## gaseous HfCl3(NSi2H6), name: trichloro(disilylamido)hafnium
binary-encounter-Bethe (BEB) theory on G0W0 levels//ωB97X-D3(BJ) results
remark: not checked against measurements
maximum total EI cross section: 24.4 Å²
electron energy at the ionization cross section maximum: 68 eV

## gaseous CoH, name: cobalt monohydride
binary-encounter-Bethe (BEB) theory on G0W0 levels//ωB97X-D3(BJ) results
remark: not checked against measurements
maximum total EI cross section: 5.00 Å²
electron energy at the ionization cross section maximum: 99 eV

## gaseous AsOCl2, name: dichlorooxoarsenic
binary-encounter-Bethe (BEB) theory on Hartree-Fock orbitals with an ωB97M-V threshold results
remark: this method missed its lab check; its ionization threshold is unsure
maximum total EI cross section: 9.96 Å²

## gaseous BBr3(CO), name: tribromo(carbonyl)boron
binary-encounter-Bethe (BEB) theory on Hartree-Fock orbitals with an ωB97M-V threshold results
remark: this method missed its lab check
maximum total EI cross section: 15.5 Å²